First-principles data

Within r2SCAN on HSE06 geometries, Ge on Al's site next to Sc on Al's site in wurtzite AlN (space group P63mc) (charge 0, spin 1/2, about C1 symmetry, nucleus: Al with 4 N at 1.87 to 1.90 Å, 3.17 Å from the atom with the most spin) (remark: this charge is never the stable one) is found to have an e²qQ/h of ²⁷Al of -2.13 MHz and an atomic spin population (Voronoi partitioning) of 0.010 electrons.